DFT results

γ-Ge3N4 [Fd-3m], at 10 GPa; r²SCAN; cell volume per atom 9.5 Å^3/atom